Calculated properties

We ran DFT-PBEsol on Li and Ga co-doped wurtzite ZnO (25% and 25% of cation sites, respectively) (zero stress, one Zn₂₄Li₁₂Ga₁₂O₄₈ special quasirandom structure (SQS)) (remark: not checked against measurements) and found that its a is 3.196 angstrom and its cell length c is 5.120 angstrom.

When polar o-ZrO₂ with 3.12% of the cations replaced by Ba and 1.56% of the O sites left vacant as compensation ((111) film, -2% biaxial strain, one Zr₃₁BaO₆₃ SQS) is calculated with DFT (LDA) (remark: not checked against measurements), the a is 5.189 angstrom, the cell parameter b is 4.981 angstrom and the cell length c is 5.016 angstrom.